Calculated properties

SiO2 (amorphous, Si-CH3 coverage 4.1 nm⁻²), C atom (bonded to 3 H and C; C-C 1.50 Å) of intact adsorbed AlMe2(OiPr), coverage 0.69 per nm² by r2SCAN+rVV10 (remark: one small patch, and a learned potential made the glass) => bond length C-H 1.09 Å, height above the adsorbate-free surface's top heavy atom -3.1 Å